CoWGe (#62) by r²SCAN+rVV10 => volume 13.1 A^3/atom
Sn2FeZr6 (#189) by PBEsol+DMFT => largest local d moment surviving at long times in the paramagnet 0.278 Bohr magnetons, largest instantaneous d-shell magnetic moment 1.788 Bohr magnetons, quasiparticle mass renormalisation 1.064
Sc8GaB18 (C2/m), close pair by PET-OMAD-S (machine-learned potential) => E_int of the pair (< 0 for attraction) 0.065 eV
SiC3O8 (#5) by PBEsol => electron effective mass m* 0.81 m0
ordered CoNi3Si0.5Ge1.5 (#6), Si_Co^{0} (next to 3 Ge, 8 Ni and 2 Si), supercell size: 24 atoms by LDA => near-Fermi-level density of states (DOS, window half-width ≈ 0.4 eV) 0.489 states/eV per atom
(100) Al2Co3B2 surface (#65), film 4.4 angstroms in thickness by r2SCAN (remark: doubtful: it includes the strain energy of another functional's geometry) => surface energy per unit area 2.75 J/m^2
K2ThF6 (P-62m) by HSE06 => calculated largest energy gap near the Fermi level 8.868 eV, calculated energy gap between occupied and unoccupied states 8.868 eV
MnS2 (Pm) by r²SCAN+rVV10 (remark: doubtful) => near-Fermi-level density of states (DOS, window half-width ≈ 0.4 eV) 0.181 states/eV per atom, maximum spin magnetic moment on a single atom 2.982 Bohr magnetons [observed: MnS2 (pyrite, Pa-3): ordered moment = 5 μB (for Mn)]
PtCo3Fe3 (#107) by r2SCAN => net magnetic moment μ 2.11 μB per atom
ReWS2Se2 (#8), freestanding sheet, 2-layer by r²SCAN+D3(BJ) => cleavage energy Ecl 0.47 J/m^2
(001) LaSbO4 surface (#15), film 6.1 angstroms in thickness by HSE06 => ionization potential 6.63 eV
In9AgNi5 (#157), v_In^{0} (next to 1 Ag, 6 In and 5 Ni), 30-atom host supercell, chemical potentials taken from the elemental phases by r2SCAN => E_f 1.61 eV
Ta3S5 (#1), As_S (site 7 of 10), 1/20 substitution by HSE06 => substitution energy 2.19 eV
PtCs2F6 (#164) by HSE06 => E_form -2.28 eV atom⁻¹
Ga3Cu4ScO8 (#10), Al_Ga (site 3 of 3), 1/6 substitution by HSE06 => calculated largest energy gap near the Fermi level 2.693 eV, calculated energy gap between occupied and unoccupied states 2.693 eV
VNb4TaC3 (#156) by TM => near-Fermi-level density of states (DOS, window half-width ≈ 0.4 eV) 0.477 states/eV per atom